Relaxed structures from a DFT study of an ordered monolayer of the thiol C6H6S (R-SH → RS* + H*, R = phenyl, H* on a surface anion) on bare β-Ga2O3(010)

They can include metastable forms, forms that only their symmetry keeps from distorting, and reference structures, such as a clean host or a free molecule. Many lattices were held, and may come from another functional. Learned potentials proposed many of the starting structures, and made any amorphous part.

A slab (18 C, 24 Ga, 18 H, 36 O and 3 S atoms), relaxed in rev-vdW-DF2 with the first 20 atoms held:
99
Lattice="2.8843 11.8541 0 -5.7975 0 0 0 0 36" pbc="T T F"
O -4.342 0.069 1.014
O -4.298 3.641 1.036
O -1.664 3.983 1
O -1.263 7.878 1
O 1.372 8.219 1.035
O 1.416 11.791 1.014
Ga -4.383 1.8 1.404
Ga -0.049 4.481 1.366
Ga -2.877 7.38 1.366
Ga 1.456 10.06 1.404
Ga -1.458 0.983 2.488
Ga -2.792 4.064 2.47
Ga -0.135 7.796 2.471
Ga -1.469 10.877 2.488
O 0.099 5.854 2.574
O -3.025 6.006 2.574
O 0.068 2.008 2.723
O -2.979 2.07 2.684
O 0.053 9.79 2.684
O -2.995 9.852 2.723
O -4.235 3.865 4.144
O -1.631 4.047 4.107
O -1.293 7.814 4.106
O -1.436 11.835 4.142
O -1.491 0.032 4.159
Ga -0.004 4.897 4.191
Ga -2.918 6.956 4.199
O 1.315 7.993 4.151
Ga -4.476 1.898 4.267
Ga 1.547 9.967 4.266
Ga -1.468 1.008 5.743
O -3.031 2.046 5.715
Ga -2.803 4.017 5.662
O -2.977 5.922 5.706
O 0.054 5.929 5.701
Ga -0.114 7.836 5.655
O 0.113 9.81 5.709
Ga -1.449 10.841 5.701
O 0.127 1.93 5.798
O -3.056 9.946 5.798
O -4.239 3.877 7.195
O -1.534 4.007 7.204
O -1.385 7.819 7.185
O 1.329 7.978 7.222
Ga -4.442 1.931 7.312
Ga 0.047 4.928 7.255
Ga -2.969 6.881 7.29
Ga 1.54 9.947 7.322
O -1.4 11.85 7.286
O -1.521 0.043 7.365
O 0.162 9.664 8.643
O -3.123 2.236 8.72
Ga -0.289 7.815 8.714
Ga -2.599 4.087 8.772
O -3.109 5.885 8.835
O 0.237 5.97 8.795
Ga -1.234 10.856 8.833
Ga -1.735 1.056 8.937
O 0.036 1.68 8.932
O -2.936 10.098 8.931
H 1.299 5.927 8.966
H -2.864 9.327 9.56
H 0.295 2.2 9.725
S -1.582 7.776 10.645
S 0.057 11.61 10.619
S -1.289 3.818 10.681
H 1.221 8.832 10.837
H -3.943 5.192 11.117
H -2.662 11.226 11.358
C -3.845 0.659 11.773
C 0.775 8.763 11.831
C -5.129 0.146 12.009
C -3.375 5.132 12.048
C -0.538 8.298 11.979
C -2.098 4.55 12.075
H -2.303 2.014 12.433
C -3.302 1.624 12.622
H -3.266 9.53 12.8
C 1.514 9.164 12.942
C -0.056 0.586 13.115
C -3.929 5.662 13.214
H 0.884 6.133 13.169
H -1.04 0.155 13.315
H -0.405 4.053 13.321
C -1.401 4.499 13.295
C -1.064 8.179 13.279
H -2.056 7.747 13.417
C -4.047 2.074 13.714
C -5.314 1.548 13.971
C 0.97 9.094 14.225
H -3.62 2.839 14.366
C -3.238 5.6 14.428
C -0.32 8.581 14.387
C -1.97 5.013 14.46
H -0.088 1.888 14.838
H 1.557 9.414 15.09
H -3.681 6.02 15.334
H -1.404 4.968 15.396
H -0.754 8.481 15.385

A slab (18 C, 24 Ga, 18 H, 36 O and 3 S atoms), relaxed in rev-vdW-DF2 with the first 20 atoms held:
99
Lattice="2.8843 11.8541 0 -5.7975 0 0 0 0 36" pbc="T T F"
O -4.342 0.069 1.014
O -4.298 3.641 1.036
O -1.664 3.983 1
O -1.263 7.878 1
O 1.372 8.219 1.035
O 1.416 11.791 1.014
Ga -4.383 1.8 1.404
Ga -0.049 4.481 1.366
Ga -2.877 7.38 1.366
Ga 1.456 10.06 1.404
Ga -1.458 0.983 2.488
Ga -2.792 4.064 2.47
Ga -0.135 7.796 2.471
Ga -1.469 10.877 2.488
O 0.099 5.854 2.574
O -3.025 6.006 2.574
O 0.068 2.008 2.723
O -2.979 2.07 2.684
O 0.053 9.79 2.684
O -2.995 9.852 2.723
O -1.631 4.069 4.107
O -1.292 7.776 4.107
O -1.438 11.835 4.147
O -1.479 0.039 4.157
O -4.227 3.881 4.154
Ga 0.002 4.907 4.185
Ga -2.923 6.941 4.208
O 1.313 7.97 4.15
Ga -4.473 1.896 4.264
Ga 1.553 9.965 4.288
Ga -2.795 4.028 5.649
Ga -0.11 7.838 5.646
Ga -1.465 1.042 5.72
O -3.04 2.075 5.706
O 0.068 5.913 5.711
O 0.118 9.778 5.673
Ga -1.436 10.806 5.698
O 0.118 2.008 5.784
O -2.987 5.936 5.756
O -3.035 9.881 5.787
O -1.557 4.009 7.203
Ga 0.042 4.889 7.239
O -1.328 7.791 7.203
O -1.517 0.041 7.281
Ga -4.461 1.88 7.299
O -4.201 3.889 7.321
Ga -2.942 6.968 7.296
O 1.32 7.975 7.294
O -1.42 11.84 7.255
Ga 1.654 9.976 7.419
O 0.093 9.767 8.584
O -3.131 2.091 8.69
Ga -2.653 3.925 8.733
Ga -0.183 7.929 8.707
O -0.057 1.754 8.848
O 0.164 5.927 8.774
Ga -1.42 10.806 8.829
Ga -1.747 0.883 8.92
O -3.003 5.904 8.898
O -3.007 10.008 8.927
H 1.09 5.851 9.127
H 0.225 2.267 9.633
H -2.455 6.335 9.637
S 0.107 11.479 10.613
S -1.512 3.698 10.736
S -0.943 7.337 10.788
H -4.256 4.885 11.094
H -3.401 8.975 11.063
H -5.335 1.003 11.18
C -3.308 0.766 11.878
C -1.446 8.61 11.92
C -2.728 9.173 11.9
C -4.608 1.263 11.952
C -2.306 4.611 12.026
C -3.614 5.108 11.952
H -1.397 0.621 12.869
C -2.407 1.027 12.918
H 0.67 6.307 12.874
C -3.13 10.002 12.95
H 1.66 10.416 12.934
C -4.989 2.044 13.044
C -4.124 5.895 12.985
H 0.417 8.458 13
C -0.581 8.9 12.988
H -0.203 2.447 13.078
C -1.555 4.865 13.187
H -0.532 4.496 13.254
C -2.799 1.793 14.014
C -0.989 9.736 14.026
C -2.273 10.284 14.015
C -4.094 2.311 14.078
C -3.369 6.159 14.128
C -2.083 5.625 14.229
H -2.083 1.994 14.816
H -0.3 9.955 14.847
H -2.601 10.939 14.827
H -4.397 2.936 14.921
H -3.775 6.789 14.924
H -1.47 5.822 15.112

A slab (18 C, 24 Ga, 18 H, 36 O and 3 S atoms), relaxed in rev-vdW-DF2 with the first 20 atoms held:
99
Lattice="2.8843 11.8541 0 -5.7975 0 0 0 0 36" pbc="T T F"
O -4.342 0.069 1.014
O -4.298 3.641 1.036
O -1.664 3.983 1
O -1.263 7.878 1
O 1.372 8.219 1.035
O 1.416 11.791 1.014
Ga -4.383 1.8 1.404
Ga -0.049 4.481 1.366
Ga -2.877 7.38 1.366
Ga 1.456 10.06 1.404
Ga -1.458 0.983 2.488
Ga -2.792 4.064 2.47
Ga -0.135 7.796 2.471
Ga -1.469 10.877 2.488
O 0.099 5.854 2.574
O -3.025 6.006 2.574
O 0.068 2.008 2.723
O -2.979 2.07 2.684
O 0.053 9.79 2.684
O -2.995 9.852 2.723
O -4.233 3.868 4.139
O -1.631 4.05 4.108
O -1.293 7.817 4.108
O -1.436 11.83 4.148
O -1.492 0.027 4.154
Ga -0.002 4.898 4.192
Ga -2.918 6.959 4.198
O 1.313 7.995 4.155
Ga -4.47 1.896 4.259
Ga 1.548 9.964 4.268
Ga -1.467 1.009 5.732
O -3.03 2.047 5.706
Ga -2.806 4.024 5.661
O -2.975 5.931 5.707
O 0.055 5.933 5.7
Ga -0.119 7.838 5.661
O 0.111 9.809 5.717
Ga -1.453 10.84 5.714
O 0.126 1.931 5.779
O -3.057 9.937 5.804
O -4.239 3.886 7.179
O -1.537 4.013 7.204
O -1.378 7.812 7.199
O 1.326 7.979 7.245
O -1.516 0.038 7.349
Ga -4.446 1.935 7.287
Ga 0.044 4.933 7.254
Ga -2.967 6.882 7.296
Ga 1.533 9.945 7.329
O -1.412 11.85 7.303
O -3.141 2.22 8.691
Ga -0.291 7.809 8.737
O 0.147 9.67 8.652
Ga -2.609 4.075 8.768
O -3.104 5.88 8.834
O 0.237 5.954 8.809
Ga -1.736 1.061 8.909
O -0.001 1.787 8.856
Ga -1.238 10.871 8.862
H 1.307 5.923 8.97
O -2.934 10.106 8.952
H 0.228 2.391 9.594
H -2.878 9.347 9.595
S 0.2 11.575 10.596
S -1.562 7.747 10.691
S -1.457 3.726 10.762
H -4.255 4.768 10.835
H 1.234 8.816 10.86
H -5.257 1.135 11.136
C -3.77 4.899 11.805
C 0.774 8.815 11.85
C -3.288 0.731 11.927
C -4.578 1.256 11.982
C -2.46 4.452 12.028
C -0.54 8.358 12.008
H 0.312 5.906 12.597
C 1.313 5.533 12.816
H -3.29 9.683 12.775
C 1.498 9.298 12.938
H -1.449 0.365 13.002
C -2.438 0.824 13.037
C -5 1.917 13.136
H -0.204 2.347 13.159
C -1.909 4.607 13.312
C -1.08 8.312 13.308
H -0.891 4.271 13.511
H -2.073 7.887 13.461
C -3.93 5.696 14.088
C -2.873 1.478 14.187
C -4.154 2.031 14.238
C 0.942 9.296 14.217
C -2.642 5.217 14.331
C -0.346 8.783 14.397
H 1.301 6.204 14.873
H -2.204 1.554 15.047
H -4.489 2.562 15.131
H 1.511 9.68 15.068
H -2.185 5.333 15.319
H -0.789 8.742 15.396

A slab (12 C, 24 Ga, 12 H, 36 O and 2 S atoms), relaxed in rev-vdW-DF2 with the first 20 atoms held:
86
Lattice="2.8843 11.8541 0 -5.7975 0 0 0 0 36" pbc="T T F"
O -4.342 0.069 1.014
O -4.298 3.641 1.036
O -1.664 3.983 1
O -1.263 7.878 1
O 1.372 8.219 1.035
O 1.416 11.791 1.014
Ga -4.383 1.8 1.404
Ga -0.049 4.481 1.366
Ga -2.877 7.38 1.366
Ga 1.456 10.06 1.404
Ga -1.458 0.983 2.488
Ga -2.792 4.064 2.47
Ga -0.135 7.796 2.471
Ga -1.469 10.877 2.488
O 0.099 5.854 2.574
O -3.025 6.006 2.574
O 0.068 2.008 2.723
O -2.979 2.07 2.684
O 0.053 9.79 2.684
O -2.995 9.852 2.723
O -1.493 0.017 4.146
O -4.236 3.88 4.121
O -1.613 4.07 4.073
O -1.298 7.795 4.113
Ga 0.007 4.921 4.196
Ga -2.927 6.946 4.212
O 1.31 7.989 4.176
O -1.439 11.819 4.16
Ga -4.484 1.883 4.287
Ga 1.558 9.963 4.276
Ga -2.812 4.004 5.563
Ga -1.503 1.033 5.703
O -3.045 2.072 5.674
O -2.99 5.92 5.733
O 0.061 5.932 5.727
Ga -0.138 7.838 5.661
O 0.11 9.793 5.726
Ga -1.445 10.861 5.748
O 0.101 1.94 5.78
O -3.041 9.921 5.818
O -1.58 3.998 7.122
O -4.311 3.858 7.165
O -1.36 7.759 7.233
O -4.299 0.034 7.331
O -1.546 0.059 7.304
Ga -0.024 4.93 7.278
O 1.343 7.959 7.337
Ga 1.547 9.982 7.329
Ga -2.96 6.856 7.351
Ga -4.676 1.921 7.458
Ga -2.872 4.043 8.472
O 0.149 9.721 8.598
Ga -0.214 7.84 8.729
O -3.107 2.272 8.84
Ga -1.62 1.142 8.854
O -0.042 1.987 8.925
O -3.081 5.802 8.894
O 0.157 5.902 8.878
O -2.919 10.163 8.932
Ga -1.206 10.923 8.906
H 1.167 5.847 9.099
H -2.94 9.452 9.613
S 0.276 11.636 10.575
H -4.992 1.597 10.756
S -0.989 8.321 10.842
H -0.736 5.376 11.199
C -2.045 7.068 11.526
C -1.687 5.714 11.617
C -4.515 1.486 11.737
C -3.309 0.792 11.87
H -3.553 8.554 11.979
C -3.27 7.5 12.053
C -2.566 4.808 12.215
H -2.301 3.748 12.273
C -3.786 5.245 12.744
C -4.132 6.593 12.667
H -0.245 2.587 12.781
C -5.091 2.057 12.875
C -2.662 0.704 13.11
H 0.709 6.942 13.063
H -1.724 0.15 13.2
H -4.463 4.535 13.215
C -4.462 1.965 14.119
C -3.236 1.307 14.231
H -4.921 2.419 15.001
H -2.731 1.239 15.197

A slab (12 C, 24 Ga, 12 H, 36 O and 2 S atoms), relaxed in rev-vdW-DF2 with the first 20 atoms held:
86
Lattice="2.8843 11.8541 0 -5.7975 0 0 0 0 36" pbc="T T F"
O -4.342 0.069 1.014
O -4.298 3.641 1.036
O -1.664 3.983 1
O -1.263 7.878 1
O 1.372 8.219 1.035
O 1.416 11.791 1.014
Ga -4.383 1.8 1.404
Ga -0.049 4.481 1.366
Ga -2.877 7.38 1.366
Ga 1.456 10.06 1.404
Ga -1.458 0.983 2.488
Ga -2.792 4.064 2.47
Ga -0.135 7.796 2.471
Ga -1.469 10.877 2.488
O 0.099 5.854 2.574
O -3.025 6.006 2.574
O 0.068 2.008 2.723
O -2.979 2.07 2.684
O 0.053 9.79 2.684
O -2.995 9.852 2.723
O -1.489 0.011 4.143
O -4.234 3.886 4.116
O -1.616 4.077 4.073
O -1.304 7.796 4.121
Ga 0.006 4.922 4.194
Ga -2.933 6.943 4.221
O 1.306 7.986 4.177
O -1.436 11.813 4.162
Ga -4.475 1.881 4.28
Ga 1.561 9.956 4.276
Ga -2.819 4.013 5.561
Ga -1.495 1.042 5.69
O -3.043 2.07 5.661
O 0.081 5.936 5.722
Ga -0.152 7.833 5.67
O 0.114 9.78 5.727
Ga -1.44 10.853 5.748
O 0.107 1.947 5.766
O -2.965 5.938 5.761
O -3.033 9.905 5.823
O -4.288 3.861 7.139
O -1.567 3.987 7.095
O -4.318 0.023 7.33
O -1.543 0.061 7.283
Ga -0.011 4.917 7.263
O -1.293 7.732 7.307
Ga 1.545 9.992 7.325
Ga -4.66 1.919 7.437
Ga -2.909 6.855 7.399
O 1.397 7.965 7.379
Ga -2.847 4.03 8.451
O 0.128 9.755 8.574
Ga -1.605 1.133 8.837
O -3.095 2.26 8.794
Ga -0.066 7.828 8.765
O -0.034 1.991 8.897
O -3.053 5.772 8.927
O 0.138 5.836 8.878
Ga -1.216 10.943 8.921
O -2.916 10.153 8.961
H 1.117 5.759 9.149
H -3.211 9.668 9.76
S 0.262 11.697 10.579
H -4.883 1.822 10.682
H -2.203 6.252 10.889
S -0.044 8.267 10.991
C -4.364 1.782 11.647
C -3.224 0.991 11.813
C -1.618 6.111 11.8
C -0.471 6.886 12.022
H 0.084 3.161 12.604
H -2.92 4.579 12.573
C -4.824 2.538 12.726
C -2.019 5.172 12.751
C -2.537 0.961 13.035
H -1.649 0.334 13.152
C 0.28 6.694 13.193
H 1.183 7.286 13.359
C -1.298 5.014 13.938
C -4.156 2.507 13.953
C -3.007 1.727 14.102
C -0.144 5.771 14.151
H -1.635 4.295 14.689
H -4.525 3.105 14.789
H -2.475 1.7 15.056
H 0.434 5.651 15.071

A slab (12 C, 24 Ga, 12 H, 36 O and 2 S atoms), relaxed in rev-vdW-DF2 with the first 20 atoms held:
86
Lattice="2.8843 11.8541 0 -5.7975 0 0 0 0 36" pbc="T T F"
O -4.342 0.069 1.014
O -4.298 3.641 1.036
O -1.664 3.983 1
O -1.263 7.878 1
O 1.372 8.219 1.035
O 1.416 11.791 1.014
Ga -4.383 1.8 1.404
Ga -0.049 4.481 1.366
Ga -2.877 7.38 1.366
Ga 1.456 10.06 1.404
Ga -1.458 0.983 2.488
Ga -2.792 4.064 2.47
Ga -0.135 7.796 2.471
Ga -1.469 10.877 2.488
O 0.099 5.854 2.574
O -3.025 6.006 2.574
O 0.068 2.008 2.723
O -2.979 2.07 2.684
O 0.053 9.79 2.684
O -2.995 9.852 2.723
O -1.468 0.011 4.142
O -4.202 3.899 4.118
O -1.598 4.092 4.07
O -1.349 7.789 4.093
Ga -4.446 1.878 4.248
Ga 0.03 4.922 4.187
Ga -2.974 6.932 4.237
O 1.28 7.979 4.162
O -1.42 11.804 4.164
Ga 1.58 9.947 4.322
O -2.999 2.086 5.636
Ga -2.771 4.061 5.571
Ga -0.235 7.832 5.619
Ga -1.43 1.065 5.671
O 0.161 5.963 5.695
O 0.128 9.721 5.746
Ga -1.421 10.802 5.737
O 0.169 1.974 5.757
O -2.933 5.985 5.821
O -3.02 9.857 5.864
O -1.445 3.996 7.04
O -1.581 0.043 7.187
O -4.171 3.85 7.151
Ga 0.106 4.932 7.234
O -4.283 0.006 7.267
Ga -4.355 1.882 7.256
O -1.179 7.67 7.326
Ga -2.817 6.839 7.52
Ga 1.609 10.012 7.494
O 1.603 8.062 7.749
Ga -2.673 3.94 8.445
O -2.862 2.125 8.609
O -0.003 9.785 8.644
O 0.068 1.942 8.847
O 0.288 5.809 8.843
Ga -1.434 0.739 8.905
Ga -0.023 7.862 8.85
Ga -1.391 10.951 8.93
O -2.886 5.663 8.987
H 1.25 5.701 9.147
O 2.59 10.769 9.105
H -5.223 2.009 9.687
H 1.98 8.643 10.604
S -2.886 0.03 10.702
H -1.876 2.795 10.996
S -0.792 7.616 10.987
C -3.595 1.529 11.375
C -2.888 2.743 11.404
C 1.569 9.001 11.55
H -2.912 4.832 11.935
H -5.414 0.518 11.991
C -4.863 1.463 11.972
C -3.463 3.888 11.958
C 0.273 8.651 11.952
H -2.434 10.077 12.007
C 2.358 9.824 12.351
C -4.74 3.826 12.528
C 0.377 2.608 12.556
H 0.603 4.726 12.948
H -0.603 2.538 13.032
C -0.19 9.097 13.205
H -1.185 8.803 13.546
C 1.884 10.295 13.576
C 0.609 9.913 14.004
H 2.51 10.936 14.204
H 0.229 10.253 14.971

A slab (6 C, 24 Ga, 6 H, 36 O and 1 S atoms), relaxed in rev-vdW-DF2 with the first 20 atoms held:
73
Lattice="2.8843 11.8541 0 -5.7975 0 0 0 0 36" pbc="T T F"
O -4.342 0.069 1.014
O -4.298 3.641 1.036
O -1.664 3.983 1
O -1.263 7.878 1
O 1.372 8.219 1.035
O 1.416 11.791 1.014
Ga -4.383 1.8 1.404
Ga -0.049 4.481 1.366
Ga -2.877 7.38 1.366
Ga 1.456 10.06 1.404
Ga -1.458 0.983 2.488
Ga -2.792 4.064 2.47
Ga -0.135 7.796 2.471
Ga -1.469 10.877 2.488
O 0.099 5.854 2.574
O -3.025 6.006 2.574
O 0.068 2.008 2.723
O -2.979 2.07 2.684
O 0.053 9.79 2.684
O -2.995 9.852 2.723
O -1.478 0.013 4.144
O -4.222 3.89 4.131
O -1.61 4.08 4.074
O -1.294 7.789 4.123
Ga -4.48 1.88 4.229
Ga 0.014 4.94 4.212
Ga -2.93 6.951 4.235
O 1.297 7.975 4.17
O -1.412 11.814 4.162
Ga 1.557 9.945 4.258
Ga -2.792 4.063 5.571
Ga -1.464 1.003 5.719
O -3.038 2.048 5.652
O 0.1 1.968 5.73
Ga -0.165 7.826 5.699
O -2.968 9.859 5.716
O 0.045 5.919 5.759
O -2.959 5.977 5.802
O 0.156 9.77 5.769
Ga -1.391 10.836 5.755
Ga -4.359 1.909 7.143
O -4.316 3.843 7.132
O -1.592 3.853 7.102
O 1.19 11.815 7.245
O -4.449 0.042 7.29
Ga -0.072 4.886 7.323
O -1.309 7.872 7.327
Ga 1.754 9.933 7.27
O 1.33 7.996 7.378
Ga -2.898 6.899 7.477
Ga -2.898 4.052 8.471
Ga -0.037 7.51 8.741
O -3.186 2.212 8.753
O -0.034 5.71 8.909
O -2.957 5.784 8.928
O -3.161 9.962 8.884
Ga -1.987 0.779 8.963
Ga -2.175 11.474 9.078
O -0.281 1.105 9.49
O -0.413 11.527 9.845
H -0.093 10.596 10.104
S 0.31 8.692 10.606
H -1.381 6.275 10.961
C -1.757 7.077 11.6
C -1.155 8.342 11.574
H -3.348 5.88 12.412
C -2.86 6.857 12.425
C -1.645 9.368 12.395
H -1.172 10.354 12.382
C -3.349 7.873 13.247
C -2.736 9.127 13.232
H 1.578 7.695 13.883
H -3.112 9.932 13.868

A slab (6 C, 24 Ga, 6 H, 36 O and 1 S atoms), relaxed in rev-vdW-DF2 with the first 20 atoms held:
73
Lattice="2.8843 11.8541 0 -5.7975 0 0 0 0 36" pbc="T T F"
O -4.342 0.069 1.014
O -4.298 3.641 1.036
O -1.664 3.983 1
O -1.263 7.878 1
O 1.372 8.219 1.035
O 1.416 11.791 1.014
Ga -4.383 1.8 1.404
Ga -0.049 4.481 1.366
Ga -2.877 7.38 1.366
Ga 1.456 10.06 1.404
Ga -1.458 0.983 2.488
Ga -2.792 4.064 2.47
Ga -0.135 7.796 2.471
Ga -1.469 10.877 2.488
O 0.099 5.854 2.574
O -3.025 6.006 2.574
O 0.068 2.008 2.723
O -2.979 2.07 2.684
O 0.053 9.79 2.684
O -2.995 9.852 2.723
O -1.622 4.069 4.115
O -1.321 7.776 4.072
O 1.29 7.971 4.13
O -1.452 11.848 4.144
O -1.517 0.045 4.16
O -4.22 3.885 4.171
Ga 0.01 4.913 4.236
Ga -2.948 6.921 4.209
Ga 1.546 9.979 4.227
Ga -4.484 1.915 4.265
Ga -0.148 7.798 5.572
O 0.096 9.812 5.649
O 0.04 1.997 5.727
Ga -2.743 4.027 5.687
O -3.04 9.892 5.733
Ga -1.476 10.86 5.719
Ga -1.541 1.023 5.753
O -3.081 2.094 5.766
O -2.977 5.932 5.751
O 0.042 5.884 5.805
O -1.367 8.005 7.093
O 1.356 8.013 7.128
Ga 1.415 9.945 7.142
O -4.138 0.049 7.248
Ga -4.707 1.927 7.3
O -1.597 4 7.302
Ga -2.881 6.971 7.312
O 1.494 11.812 7.286
O -4.251 3.84 7.426
Ga 0.002 4.966 7.483
Ga -0.064 7.807 8.469
Ga -2.823 4.355 8.738
O 0.231 9.643 8.75
O 0.202 1.865 8.912
O -3.075 6.138 8.88
O -0.128 6.077 8.935
Ga -0.979 11.066 8.954
Ga -0.787 0.353 9.079
O -2.687 10.709 9.46
O -2.554 0.301 9.851
H -2.8 1.244 10.121
S -2.467 3.215 10.616
H -4.214 5.601 10.933
C -3.916 3.56 11.605
C -4.547 4.81 11.609
H -0.337 5.997 12.445
H -3.865 1.57 12.462
C -4.358 2.546 12.466
C 0.173 5.031 12.468
C 0.375 2.789 13.336
C -0.264 4.03 13.337
H 0.042 1.997 14.011
H -1.11 4.211 14.003

A slab (6 C, 24 Ga, 6 H, 36 O and 1 S atoms), relaxed in rev-vdW-DF2 with the first 20 atoms held:
73
Lattice="2.8843 11.8541 0 -5.7975 0 0 0 0 36" pbc="T T F"
O -4.342 0.069 1.014
O -4.298 3.641 1.036
O -1.664 3.983 1
O -1.263 7.878 1
O 1.372 8.219 1.035
O 1.416 11.791 1.014
Ga -4.383 1.8 1.404
Ga -0.049 4.481 1.366
Ga -2.877 7.38 1.366
Ga 1.456 10.06 1.404
Ga -1.458 0.983 2.488
Ga -2.792 4.064 2.47
Ga -0.135 7.796 2.471
Ga -1.469 10.877 2.488
O 0.099 5.854 2.574
O -3.025 6.006 2.574
O 0.068 2.008 2.723
O -2.979 2.07 2.684
O 0.053 9.79 2.684
O -2.995 9.852 2.723
O -4.236 3.873 4.145
O -1.602 4.078 4.074
O -1.319 7.781 4.079
O 1.309 7.985 4.142
O -1.497 0.031 4.157
Ga 0.018 4.93 4.212
Ga -2.941 6.937 4.2
O -1.438 11.834 4.158
Ga -4.498 1.882 4.311
Ga 1.561 9.982 4.304
Ga -2.788 3.992 5.554
Ga -0.127 7.864 5.565
Ga -1.514 0.999 5.743
O -3.033 2.088 5.702
O -3.005 5.901 5.725
O 0.057 5.948 5.742
O 0.098 9.781 5.691
Ga -1.429 10.859 5.74
O 0.089 1.923 5.823
O -3.035 9.94 5.817
O -4.375 3.869 7.244
O -1.599 4.104 7.171
O -1.344 7.782 7.154
O 1.411 7.98 7.205
O -4.275 0.005 7.339
O -1.562 0.007 7.344
Ga -2.912 6.884 7.293
Ga -0.025 5.028 7.365
Ga -4.738 1.873 7.526
Ga 1.752 9.982 7.505
Ga -2.909 3.981 8.454
Ga -0.035 7.826 8.477
O 0.159 9.611 8.744
O -3.132 2.225 8.82
Ga -1.654 1.048 8.915
O -3.1 5.813 8.922
O 0.163 6.055 8.939
Ga -1.31 10.773 8.878
O -0.097 1.931 8.991
O -2.87 9.892 8.957
H -4.124 5.93 9.14
S -3.049 0.105 10.62
H -1.025 9.23 11.273
C 0.628 10.617 11.493
C -0.028 9.396 11.691
H 2.395 11.794 11.917
C 1.883 10.84 12.068
C 0.588 8.39 12.436
H 0.075 7.435 12.575
C -3.316 9.836 12.831
C 1.845 8.606 13.006
H -2.34 10.018 13.286
H -3.474 7.82 13.594
